DFT results

Q: What does EAM (force field) give for the (010) surface of Au2Cu in #62 (4.0 Å film)?
A: The surface energy σ is 1.54 J/m².

Task: estimate the LDA result for the (010) surface of YNbN2 in #62 (6.5 Å film) (remark: doubtful: it includes the strain energy of another functional's geometry).
Answer: surface energy σ 2.49 J/m²